At the PBEsol+SOC level, Co4RhNb in F-43m, #216 shows a density of states N(E) averaged over approximately EF ± 0.2 eV of 1.558 states/eV per atom, a largest atomic spin magnetic moment of 1.422 μB and a maximum magnitude of the site-projected orbital moment of 0.076 μB.